formula	symmetry	functional	remark	mean electronic dielectric constant ε∞	lattice thermal conductivity at 300 K, averaged over x, y and z [W/(m K)]	mean κ_lat of the monoisotopic crystal at T = 300 K [W/(m K)]	n_avg (long-wavelength limit, mean over directions)
In3Al2P4N	Imm2	DFT (PBEsol)	doubtful	10.31	15.21	15.24	3.211